Relaxed structures from a DFT study of a Si vacancy near the interface of SiO2 on 4H-SiC(1-100)

They can include metastable forms and reference structures, such as a clean host or a free molecule. Learned potentials proposed many of the starting structures, and made any amorphous part.

A periodic cell (C80H4O69Si111), relaxed in r2SCAN:
264
Lattice="12.3112 0 0 0 10.0772 0 -0.1149 0.7693 25.09" pbc="T T T"
Si 4.534 5.271 0.148
C 4.596 7.209 0.146
Si 7.646 5.155 0.186
C 7.77 7.092 0.193
C 1.476 7.163 0.23
H 3.034 9.99 0.214
Si 10.756 5.145 0.336
Si 1.479 5.277 0.285
C 10.742 7.036 0.365
O 5.566 1.989 0.531
Si 3.019 2.737 1.015
Si 12.297 2.634 1.134
C 3.042 4.639 1.144
C 9.172 4.563 1.14
C 6.099 4.819 1.076
Si 3.037 7.715 1.129
Si 6.161 7.727 1.079
Si 9.21 2.732 1.24
C -0.004 4.521 1.152
Si 12.276 7.749 1.181
Si 9.219 7.76 1.201
C 3 9.56 1.223
C 12.2 9.625 1.185
C 9.16 9.652 1.189
C 6.138 9.581 1.298
C 4.587 1.938 1.717
Si 1.472 0.166 2.032
C 1.542 2.06 1.99
Si 4.54 0.083 2.077
Si 7.657 0.161 2.148
Si 10.704 0.183 2.1
C 10.771 2.078 2.084
C 7.839 2.008 2.187
Si -0.013 5.182 2.933
Si 3.065 5.208 2.917
Si 6.141 5.203 2.885
Si 9.2 5.212 2.924
C 3.063 7.097 2.916
C 6.164 7.104 2.891
C 12.292 7.084 2.938
C 9.217 7.106 2.952
Si 4.681 2.68 3.655
Si 1.544 2.683 3.776
Si 10.769 2.692 3.84
C 1.53 4.57 3.818
C 4.612 4.563 3.77
C 7.673 4.587 3.815
C 10.748 4.58 3.815
Si 1.522 7.721 3.817
Si 4.609 7.712 3.797
Si 7.678 7.718 3.833
Si 10.758 7.721 3.838
C 1.497 9.611 3.817
C 4.584 9.599 3.85
Si 7.69 2.705 3.852
C 7.683 9.597 3.892
C 10.739 9.609 3.856
C 3.109 2.056 4.605
Si 3.046 0.161 4.696
Si 6.133 0.16 4.719
Si 12.288 0.167 4.72
C 0.006 2.064 4.7
C 6.143 2.054 4.669
C 9.243 2.066 4.746
Si 9.219 0.169 4.753
Si 1.522 5.202 5.597
Si 4.606 5.188 5.562
Si 7.68 5.21 5.594
Si 10.755 5.21 5.595
C 1.522 7.098 5.601
C 4.609 7.087 5.576
C 7.685 7.097 5.605
C 10.758 7.101 5.61
Si 3.08 2.682 6.417
Si 6.138 2.684 6.443
Si -0.01 2.689 6.473
Si 9.233 2.693 6.508
C -0.024 4.578 6.489
C 3.07 4.569 6.472
C 6.136 4.569 6.457
C 9.225 4.58 6.489
Si -0.019 7.724 6.499
Si 3.068 7.718 6.476
Si 6.144 7.722 6.476
Si 9.223 7.727 6.499
C -0.021 9.612 6.496
C 3.051 9.611 6.477
C 6.139 9.611 6.489
C 9.228 9.614 6.518
C 1.53 2.061 7.328
C 4.604 2.057 7.31
C 7.677 2.062 7.349
C 10.777 2.071 7.399
Si 1.518 10.244 7.37
Si 4.596 10.239 7.352
Si 7.683 10.245 7.376
Si 10.766 10.249 7.402
Si 6.134 5.205 8.228
C 6.155 7.097 8.246
Si -0.034 5.209 8.274
Si 3.068 5.201 8.265
Si 9.224 5.214 8.266
C -0.026 7.102 8.286
C 3.072 7.097 8.263
C 9.224 7.106 8.275
Si 1.51 2.681 9.108
Si 4.605 2.687 9.067
Si 7.675 2.692 9.118
C 1.506 4.571 9.138
C 7.668 4.579 9.094
Si 1.525 7.727 9.149
Si 4.631 7.714 9.14
C 4.605 9.599 9.12
C 7.691 9.617 9.148
Si 10.77 2.699 9.186
C 4.619 4.576 9.158
C 10.743 4.59 9.209
Si 7.686 7.732 9.154
Si 10.744 7.734 9.187
C 1.512 9.614 9.152
C 10.77 9.622 9.18
C 3.067 2.031 9.906
C 6.12 2.055 9.952
C 9.21 2.065 10.017
Si 3.071 10.211 10.006
Si 6.138 10.248 9.993
Si 9.228 10.259 10.047
C 0.007 2.083 10.099
Si -0.009 10.256 10.083
Si 7.658 5.221 10.842
Si 1.497 5.221 10.908
C 1.53 7.112 10.927
C 4.673 7.099 10.928
C 7.691 7.119 10.94
Si 4.658 5.205 10.974
Si 10.732 5.245 11.016
C 10.723 7.137 10.998
Si 3.049 2.686 11.604
Si 6.078 2.664 11.706
C 3.045 4.574 11.739
Si 9.222 2.675 11.79
C 9.133 4.55 11.771
Si 3.119 7.684 11.775
Si -0.017 7.752 11.808
Si 6.183 7.788 11.831
C 3.084 9.555 11.792
C 6.147 9.662 11.761
C 9.231 9.681 11.838
Si 0.002 2.743 11.919
C 6.216 4.536 11.852
C -0.03 4.637 11.919
Si 9.185 7.804 11.88
C -0.008 9.614 11.88
C 1.626 2.036 12.644
C 4.528 2.076 12.584
C 7.615 2.106 12.626
C 10.749 2.077 12.707
Si 1.578 10.209 12.685
Si 4.601 10.263 12.651
Si 7.658 10.319 12.67
Si 10.772 10.282 12.787
O 8.706 4.936 13.142
O 3.285 6.915 13.233
O -0.05 7.096 13.312
Si 2.997 5.321 13.447
Si 7.162 4.439 13.518
O 6.388 7.487 13.463
O 8.978 7.555 13.515
Si 0.092 5.495 13.604
H 10.682 2.47 13.732
O 2.139 2.506 13.946
O 7.317 2.826 13.88
Si 3.783 2.763 14.117
H 4.634 9.81 14.057
O 1.57 5.226 14.192
O 1.726 9.704 14.216
O 7.615 9.716 14.187
O 4.019 4.392 14.315
Si 7.658 8.087 14.338
O 10.827 9.824 14.36
O 11.371 5.079 14.771
O 6.657 5.119 14.859
O 4.227 2.077 15.485
Si 1.757 9.007 15.67
O 2.785 7.746 15.765
O 7.644 7.824 15.935
Si 11.183 9.425 15.894
O 0.232 8.536 15.976
Si 11.313 4.704 16.343
Si 6.109 5.181 16.376
O 5.08 6.434 16.434
O 10.981 3.123 16.457
O 9.947 8.693 16.602
O 2.28 10.124 16.737
O 11.497 0.641 16.791
Si 3.998 7.549 16.837
Si 4.196 2.858 16.905
O 5.479 3.811 16.961
O 2.941 3.871 17.043
O 0.436 4.954 17.093
O 10.113 5.505 17.053
O 4.627 9.056 17.086
Si 8.496 8.382 17.239
O 7.414 5.298 17.272
Si 11.674 2.061 17.463
O 0.916 2.45 17.687
Si 3.586 10.178 17.71
Si 1.52 3.951 17.79
O 4.165 1.602 17.933
O 7.771 9.679 17.947
Si 8.8 5.574 17.999
O 3.303 7.122 18.243
O 8.668 7.178 18.349
O 11.018 2.171 18.928
O 8.92 4.408 19.135
O 3.178 9.627 19.18
O 1.799 4.373 19.321
Si 8.014 10.261 19.48
Si 3.333 8.056 19.571
O 9.585 9.842 19.61
O 7.89 1.846 19.76
O 4.79 7.845 20.224
Si 8.558 3.308 20.301
O 11.677 8.212 20.351
Si 11.268 2.21 20.529
O 2.063 7.649 20.452
O 7.009 9.386 20.457
Si 10.658 9.429 20.743
Si 1.197 4.386 20.819
O 0.199 3.125 20.988
O 0.363 5.773 21.006
O 11.518 0.695 21.057
O 9.895 2.849 21.1
Si 0.593 7.378 21.053
Si 6.088 8.187 21.118
O 6.878 6.779 21.336
O 7.764 4.261 21.393
O 2.444 4.211 21.871
O 9.655 9.036 21.942
Si 7.779 5.704 22.168
O 9.216 6.489 22.357
O 0.623 7.889 22.571
O 5.499 8.617 22.555
Si 9.366 7.953 23.07
O 2.909 9.046 23.143
Si 2.735 4.536 23.428
Si 1.377 8.803 23.648
O 4.104 5.413 23.723
O 7.323 5.454 23.716
Si 4.443 9.07 23.673
O 0.663 10.283 23.67
O 10.362 0.877 23.909
O 1.454 5.447 23.859
O 7.995 8.343 23.919
O 4.826 10.656 23.948
H 10.679 5.501 24.014
O 10.652 8.148 24.042
O 7.395 1.271 24.104
O 2.795 3.256 24.461
Si 11.883 1.02 24.552
Si 8.959 1.295 24.657
O 12.164 2.634 24.747
O 9.147 2.909 24.821
Si 5.944 1.296 24.894

A periodic cell (C80H4O69Si111, charge +1, net moment 1 μB), relaxed in r2SCAN:
264
Lattice="12.3112 0 0 0 10.0772 0 -0.1149 0.7693 25.09" pbc="T T T"
Si 4.489 5.304 0.144
Si 7.557 5.062 0.2
C 7.728 7.019 0.238
C 1.486 7.208 0.236
C 4.608 7.244 0.155
H 3.031 10.063 0.187
Si 1.453 5.316 0.299
Si 10.714 5.105 0.357
C 10.723 7.01 0.373
C 5.975 4.408 1.043
Si 3.002 2.818 1.083
C 5.694 2.879 1.05
Si 3.054 7.789 1.136
Si 6.164 7.781 1.068
Si 12.299 2.657 1.159
C 9.106 4.5 1.179
C 12.28 4.537 1.173
C 3.005 4.705 1.166
Si 9.196 7.706 1.217
Si 12.273 7.753 1.183
C 9.194 9.625 1.204
C 12.228 9.636 1.189
C 3.056 9.664 1.21
C 6.194 9.721 1.228
Si 9.207 2.677 1.372
C 4.615 2.21 1.902
Si 1.499 0.2 2.043
Si 4.606 0.263 2.031
C 1.533 2.092 2.021
Si 10.742 0.16 2.119
C 10.771 2.054 2.115
Si 7.716 0.105 2.162
C 6.156 7.09 2.843
Si 6.095 5.169 2.854
Si 9.186 5.203 2.94
Si 3.041 5.259 2.938
C 3.058 7.146 2.915
C 12.291 7.097 2.942
Si 12.285 5.198 2.951
C 9.22 7.089 2.967
Si 1.533 2.708 3.81
Si 4.6 2.731 3.755
Si 7.728 2.663 3.8
C 1.516 4.595 3.836
C 4.582 4.606 3.802
C 7.647 4.55 3.775
C 10.736 4.578 3.826
Si 1.519 7.746 3.827
Si 4.607 7.749 3.777
Si 7.671 7.694 3.822
C 1.508 9.634 3.818
C 4.604 9.651 3.797
Si 10.783 2.693 3.87
Si 10.763 7.716 3.853
C 7.689 9.599 3.892
C 10.751 9.602 3.867
C 6.154 2.063 4.617
Si -0.012 0.175 4.736
Si 3.058 0.182 4.698
Si 6.127 0.171 4.716
C 0.004 2.073 4.721
C 3.079 2.079 4.663
C 9.238 2.053 4.728
Si 9.236 0.157 4.768
Si 1.514 5.222 5.617
Si 4.593 5.226 5.581
Si 7.664 5.193 5.587
Si 10.749 5.214 5.609
C 1.519 7.116 5.606
C 4.606 7.123 5.564
C 7.676 7.09 5.589
C 10.758 7.102 5.618
Si 6.15 2.695 6.436
Si -0.014 2.699 6.496
Si 3.064 2.701 6.455
Si 9.224 2.694 6.507
C -0.031 4.587 6.501
C 3.062 4.59 6.487
C 6.125 4.578 6.453
C 9.212 4.579 6.48
Si -0.019 7.733 6.513
Si 3.066 7.738 6.484
Si 6.14 7.732 6.476
Si 9.219 7.723 6.502
C -0.018 9.621 6.503
C 3.056 9.627 6.474
C 6.142 9.622 6.479
C 9.227 9.613 6.52
C 4.611 2.068 7.301
C 7.675 2.067 7.345
C 1.521 2.072 7.352
C 10.766 2.076 7.398
Si 4.598 10.249 7.356
Si 1.52 10.255 7.382
Si 7.681 10.25 7.38
Si 10.766 10.253 7.411
Si 6.13 5.213 8.234
C 6.152 7.106 8.24
Si 3.062 5.215 8.282
Si 9.216 5.217 8.27
Si 12.272 5.218 8.29
C -0.029 7.11 8.292
C 3.07 7.11 8.266
C 9.219 7.108 8.272
Si 1.503 2.691 9.13
Si 4.608 2.697 9.072
Si 7.671 2.698 9.125
C 1.5 4.58 9.15
C 7.662 4.584 9.095
Si 4.629 7.723 9.145
C 4.605 9.608 9.119
C 7.688 9.623 9.147
Si 10.763 2.705 9.194
C 4.616 4.585 9.161
C 10.736 4.596 9.211
Si 1.523 7.736 9.16
Si 7.682 7.738 9.157
Si 10.74 7.739 9.194
C 1.512 9.623 9.157
C 10.767 9.627 9.183
C 3.069 2.04 9.908
C 6.119 2.061 9.956
C 9.204 2.071 10.02
Si 3.071 10.219 10.014
Si 6.136 10.255 9.999
C -0.001 2.09 10.106
Si -0.012 10.263 10.092
Si 9.225 10.264 10.054
Si 7.653 5.227 10.849
Si 1.493 5.228 10.923
C 1.527 7.119 10.934
C 4.671 7.105 10.928
C 7.687 7.125 10.938
Si 4.655 5.212 10.984
Si 10.727 5.25 11.025
C 10.719 7.143 10.998
Si 3.049 2.692 11.613
Si 6.074 2.669 11.716
C 3.043 4.581 11.746
Si 9.217 2.679 11.798
C 9.128 4.555 11.775
Si 3.118 7.691 11.781
Si -0.022 7.757 11.817
Si 6.18 7.794 11.835
C 3.083 9.562 11.796
C 6.145 9.668 11.763
C 9.227 9.686 11.84
Si -0.005 2.748 11.931
C 6.213 4.542 11.856
C -0.036 4.643 11.927
Si 9.181 7.809 11.883
C -0.011 9.62 11.885
C 1.621 2.042 12.647
C 4.525 2.082 12.593
C 7.611 2.109 12.631
C 10.743 2.081 12.715
Si 1.576 10.214 12.693
Si 4.599 10.269 12.659
Si 7.655 10.322 12.678
Si 10.768 10.286 12.796
O 8.701 4.939 13.145
O 3.288 6.92 13.235
O 12.248 7.098 13.317
Si 7.158 4.443 13.527
Si 2.996 5.328 13.458
O 6.385 7.487 13.461
O 8.975 7.555 13.514
Si 0.085 5.499 13.618
H 10.674 2.474 13.74
O 2.132 2.516 13.946
O 7.312 2.829 13.884
Si 3.775 2.767 14.13
H 4.634 9.81 14.063
O 1.567 5.237 14.197
O 1.727 9.706 14.221
O 7.612 9.714 14.191
O 4.014 4.396 14.325
Si 7.655 8.084 14.341
O 10.822 9.822 14.365
O 11.371 5.075 14.787
O 6.65 5.121 14.866
O 4.206 2.075 15.497
Si 1.756 9.003 15.675
O 2.785 7.742 15.762
O 7.642 7.813 15.935
Si 11.181 9.417 15.899
O 0.23 8.528 15.972
Si 11.314 4.695 16.36
Si 6.103 5.171 16.384
O 5.073 6.424 16.447
O 10.982 3.113 16.475
O 9.946 8.681 16.604
O 2.276 10.114 16.747
O 11.499 0.63 16.799
Si 3.99 7.538 16.843
Si 4.19 2.848 16.923
O 5.476 3.798 16.964
O 2.939 3.863 17.083
O 0.436 4.946 17.111
O 10.112 5.492 17.071
O 4.621 9.041 17.103
Si 8.495 8.367 17.239
O 7.411 5.285 17.278
Si 11.671 2.046 17.478
O 0.909 2.441 17.718
Si 3.58 10.166 17.723
Si 1.513 3.942 17.818
O 4.165 1.587 17.946
O 7.769 9.666 17.944
Si 8.793 5.562 18.008
O 3.28 7.109 18.242
O 8.661 7.168 18.354
O 11.005 2.138 18.943
O 8.904 4.397 19.15
O 3.168 9.612 19.192
O 1.774 4.368 19.355
Si 7.994 10.242 19.476
Si 3.31 8.038 19.57
O 9.559 9.817 19.64
O 7.869 1.825 19.758
O 4.761 7.811 20.237
Si 8.538 3.282 20.298
O 11.643 8.185 20.393
O 6.982 9.362 20.446
Si 11.244 2.183 20.543
O 2.037 7.633 20.454
Si 1.167 4.366 20.847
Si 10.625 9.406 20.774
O 0.169 3.105 21.014
O 11.485 0.672 21.092
O 9.869 2.823 21.11
O 0.348 5.759 21.062
Si 0.577 7.365 21.073
Si 6.077 8.153 21.099
O 6.875 6.75 21.324
O 7.735 4.221 21.403
O 2.406 4.177 21.915
O 9.621 9.01 21.981
Si 7.76 5.669 22.157
O 9.209 6.434 22.354
O 0.633 7.907 22.587
O 5.512 8.57 22.556
Si 9.342 7.892 23.078
O 2.927 9.075 23.149
Si 2.705 4.541 23.454
Si 1.392 8.831 23.643
Si 4.466 9.074 23.649
O 7.298 5.432 23.714
O 4.047 5.47 23.721
O 0.704 10.324 23.674
O 10.419 0.935 23.925
O 7.549 1.012 23.919
O 1.413 5.434 23.896
O 4.9 10.662 23.886
H 10.616 5.443 24.042
O 7.977 8.221 23.953
O 10.632 8.107 24.053
O 2.843 3.292 24.532
Si 11.936 1.053 24.566
Si 8.998 1.211 24.651
Si 6.123 1.279 24.693
O 12.179 2.671 24.772
O 8.919 2.814 24.99
O 5.991 2.921 25.028

A periodic cell (C80H4O69Si111, charge +1, net moment 1 μB), relaxed in r2SCAN:
264
Lattice="12.3112 0 0 0 10.0772 0 -0.1149 0.7693 25.09" pbc="T T T"
Si 4.513 5.31 0.124
C 4.602 7.236 0.137
Si 7.64 5.149 0.157
C 7.795 7.074 0.158
C 1.476 7.168 0.224
H 3.037 10.003 0.214
Si 10.743 5.117 0.321
Si 1.474 5.279 0.277
C 10.74 7.012 0.337
O 5.613 2.016 0.552
Si 3.034 2.748 1.006
Si -0.005 2.634 1.133
C 9.156 4.548 1.135
C 12.301 4.524 1.148
C 3.041 4.653 1.136
C 6.072 4.856 1.051
Si 3.038 7.732 1.133
Si 6.16 7.745 1.092
Si 9.229 2.715 1.242
Si 9.22 7.772 1.219
Si 12.283 7.76 1.185
C 3.006 9.573 1.223
C 9.175 9.64 1.185
C 12.205 9.629 1.181
C 6.153 9.591 1.298
C 4.607 1.953 1.719
Si 1.479 0.176 2.034
C 1.556 2.069 1.985
Si 4.548 0.093 2.078
Si 10.716 0.183 2.105
C 10.782 2.074 2.083
Si 7.675 0.136 2.162
C 7.875 1.967 2.209
Si 3.062 5.213 2.912
Si 6.13 5.211 2.883
Si 9.195 5.202 2.919
Si 12.294 5.182 2.93
C 3.065 7.102 2.913
C 6.168 7.105 2.888
C 9.219 7.098 2.946
C 12.289 7.084 2.932
Si 4.68 2.68 3.666
Si 1.547 2.686 3.775
Si 10.773 2.688 3.843
C 1.528 4.573 3.814
C 4.609 4.564 3.767
C 7.665 4.578 3.804
C 10.745 4.577 3.812
Si 1.523 7.724 3.82
Si 4.608 7.717 3.801
Si 7.677 7.714 3.846
Si 10.761 7.722 3.846
C 1.5 9.614 3.814
C 4.59 9.601 3.848
Si 7.696 2.695 3.867
C 7.691 9.583 3.9
C 10.743 9.607 3.857
C 3.111 2.057 4.605
Si -0.019 0.168 4.726
Si 3.049 0.162 4.699
Si 6.136 0.157 4.725
C 0.01 2.064 4.699
C 6.145 2.05 4.672
C 9.246 2.061 4.748
Si 9.224 0.164 4.763
Si 1.521 5.202 5.597
Si 4.605 5.188 5.564
Si 7.678 5.202 5.594
Si 10.753 5.207 5.596
C 1.522 7.098 5.598
C 4.611 7.086 5.573
C 7.687 7.088 5.607
C 10.758 7.097 5.61
Si 3.08 2.681 6.421
Si -0.008 2.688 6.476
Si 6.14 2.68 6.45
Si 9.236 2.688 6.512
C -0.024 4.577 6.487
C 3.07 4.569 6.47
C 6.135 4.565 6.457
C 9.224 4.575 6.486
Si -0.017 7.724 6.504
Si 3.069 7.718 6.479
Si 6.145 7.719 6.481
Si 9.224 7.723 6.506
C -0.018 9.611 6.497
C 3.054 9.611 6.476
C 6.143 9.607 6.49
C 9.232 9.61 6.522
C 1.532 2.059 7.329
C 4.605 2.054 7.312
C 7.679 2.059 7.351
C 10.78 2.069 7.401
Si 1.52 10.242 7.375
Si 4.598 10.237 7.357
Si 7.685 10.242 7.382
Si 10.769 10.247 7.408
Si 6.135 5.203 8.231
C 6.157 7.095 8.246
Si -0.033 5.208 8.276
Si 3.069 5.2 8.267
Si 9.224 5.211 8.268
C -0.025 7.1 8.286
C 3.074 7.096 8.262
C 9.226 7.102 8.276
Si 1.511 2.68 9.112
Si 4.606 2.685 9.072
Si 7.677 2.689 9.122
C 1.507 4.569 9.138
C 7.669 4.576 9.096
Si 4.632 7.712 9.144
C 4.607 9.596 9.122
Si 10.773 2.697 9.189
C 4.62 4.574 9.159
C 10.744 4.587 9.209
Si 1.527 7.725 9.152
Si 7.688 7.73 9.159
Si 10.745 7.731 9.192
C 1.515 9.612 9.153
C 7.693 9.615 9.151
C 10.772 9.619 9.182
C 3.069 2.029 9.909
C 6.122 2.053 9.955
C 9.212 2.063 10.02
Si 3.072 10.209 10.012
Si 6.139 10.246 9.999
C 0.009 2.081 10.101
Si -0.007 10.254 10.089
Si 9.231 10.256 10.053
Si 7.658 5.221 10.845
Si 1.499 5.219 10.911
C 1.531 7.11 10.928
C 4.675 7.097 10.93
C 7.692 7.117 10.941
Si 4.658 5.204 10.979
Si 10.734 5.243 11.018
C 10.724 7.134 10.999
Si 3.05 2.685 11.609
Si 6.077 2.662 11.71
C 3.046 4.573 11.741
Si 9.226 2.672 11.792
C 9.132 4.547 11.777
Si -0.015 7.75 11.812
Si 3.119 7.682 11.779
Si 6.184 7.786 11.835
C 3.086 9.553 11.794
C 6.149 9.661 11.765
C 9.233 9.679 11.841
Si 0.004 2.741 11.922
C 6.218 4.534 11.855
C -0.028 4.634 11.919
Si 9.187 7.801 11.885
C -0.006 9.612 11.882
C 4.529 2.074 12.588
C 7.616 2.103 12.633
C 1.629 2.032 12.651
C 10.751 2.073 12.711
Si 1.579 10.204 12.693
Si 4.603 10.261 12.658
Si 7.66 10.314 12.677
Si 10.774 10.278 12.793
O 8.708 4.932 13.145
O 3.286 6.913 13.235
O -0.049 7.092 13.313
Si 7.162 4.441 13.525
Si 2.998 5.32 13.453
O 6.389 7.48 13.463
O 8.979 7.548 13.516
Si 0.092 5.491 13.607
H 10.685 2.468 13.735
O 2.14 2.502 13.948
O 7.325 2.823 13.879
Si 3.784 2.761 14.126
H 4.635 9.807 14.063
O 1.57 5.221 14.193
O 1.729 9.694 14.219
O 7.617 9.709 14.191
O 4.021 4.39 14.317
Si 7.659 8.079 14.342
O 10.829 9.82 14.363
O 11.365 5.071 14.764
O 6.656 5.114 14.866
O 4.229 2.074 15.491
Si 1.756 9.001 15.677
O 2.783 7.74 15.774
O 7.642 7.813 15.937
Si 11.183 9.421 15.899
O 0.231 8.531 15.979
Si 11.309 4.701 16.338
Si 6.106 5.178 16.384
O 5.078 6.432 16.441
O 10.975 3.12 16.455
O 9.945 8.688 16.599
O 2.277 10.123 16.739
O 11.494 0.637 16.797
Si 3.997 7.545 16.848
Si 4.194 2.856 16.913
O 5.478 3.808 16.968
O 2.939 3.869 17.043
O 10.11 5.507 17.044
O 0.434 4.954 17.082
O 4.622 9.053 17.098
Si 8.495 8.376 17.237
O 7.412 5.296 17.279
Si 11.67 2.06 17.461
O 0.911 2.451 17.687
Si 3.58 10.178 17.716
Si 1.515 3.952 17.784
O 4.16 1.6 17.94
O 7.768 9.675 17.941
Si 8.802 5.575 17.995
O 3.304 7.119 18.257
O 8.669 7.177 18.352
O 11.012 2.174 18.927
O 8.93 4.41 19.132
O 3.165 9.628 19.185
O 1.785 4.383 19.316
Si 8.013 10.264 19.466
Si 3.327 8.06 19.578
O 9.584 9.845 19.603
O 7.888 1.846 19.745
O 4.779 7.859 20.246
Si 8.558 3.303 20.284
O 11.679 8.213 20.347
Si 11.264 2.214 20.525
O 2.064 7.651 20.472
O 7.015 9.391 20.455
Si 10.664 9.435 20.726
Si 1.188 4.389 20.812
O 0.192 3.13 20.991
O 0.356 5.776 21.016
O 11.517 0.699 21.057
O 9.886 2.845 21.1
Si 0.59 7.379 21.054
Si 6.087 8.203 21.117
O 6.873 6.792 21.347
O 7.75 4.255 21.373
O 2.44 4.215 21.863
O 9.666 9.033 21.935
Si 7.763 5.691 22.146
O 9.207 6.472 22.354
O 0.605 7.897 22.578
O 5.522 8.654 22.564
Si 9.358 7.94 23.035
O 2.916 9.057 23.139
Si 2.732 4.544 23.414
Si 1.383 8.813 23.636
O 4.09 5.443 23.708
O 7.314 5.433 23.699
Si 4.449 9.104 23.665
O 0.672 10.292 23.668
O 10.371 0.875 23.907
O 1.445 5.443 23.857
O 8.012 8.356 23.927
H 10.67 5.48 23.998
O 4.822 10.691 23.962
O 7.404 1.267 24.102
O 10.616 8.153 24.057
Si 11.891 1.028 24.545
O 2.817 3.268 24.455
Si 8.967 1.289 24.648
O 12.17 2.64 24.745
O 9.149 2.903 24.821
Si 5.959 1.315 24.897
